Calculated properties

At the HISS level, LuSi [P21/m] shows a density of states within about 0.4 eV of the Fermi level of 0.355 states/eV per atom.